DFT results

When InGa2Sn2 [P4/mbm] is calculated with r²SCAN, the density of states at the Fermi energy including spin-orbit interaction is 0.51 per eV per atom.

When Zr2TaRu5B2 [P4/mbm] is calculated with r²SCAN, the density of states at the Fermi energy including spin-orbit interaction is 0.26 per eV per atom and the cohesive energy including spin-orbit coupling is 6.88 eV atom⁻¹.

We ran r²SCAN on La6AuIn [I4/mmm] and found that its density of states at the Fermi energy including spin-orbit interaction is 1.05 per eV per atom.

We ran r2SCAN+rVV10 on Tl2InNpS4 [P2/m] and found that its density of states at the Fermi energy including spin-orbit interaction is 0.23 per eV per atom.

We ran r2SCAN+U on Mn3PaO8 [C2/m] and found that its density of states at the Fermi energy including spin-orbit interaction is 0.36 per eV per atom.

We ran r²SCAN on Zr4RhPt [I422] and found that its density of states at the Fermi energy including spin-orbit interaction is 1.22 per eV per atom and its cohesive energy including spin-orbit coupling is 6.17 eV atom⁻¹.

When Pt2Sn5 [R-3m] is calculated with r²SCAN, the density of states at the Fermi energy including spin-orbit interaction is 0.36 per eV per atom.

We ran r2SCAN+rVV10 on Ca2NiIr [R3m] and found that its density of states at the Fermi energy including spin-orbit interaction is 0.94 per eV per atom and its cohesive energy including spin-orbit coupling is 4.24 eV atom⁻¹.

We ran r²SCAN on NiAu5In4 [C2/m] and found that its density of states at the Fermi energy including spin-orbit interaction is 0.37 per eV per atom.

When Ag3Sn2GeTe6 [C2/m] is calculated with r2SCAN+rVV10, the density of states at the Fermi energy including spin-orbit interaction is 0.26 per eV per atom.

We ran r²SCAN on BaMg2Au4Al [R-3m] and found that its density of states at the Fermi energy including spin-orbit interaction is 0.41 per eV per atom.

When La5IrAu2N [Cmc2_1] is calculated with r²SCAN, the density of states at the Fermi energy including spin-orbit interaction is 0.69 per eV per atom.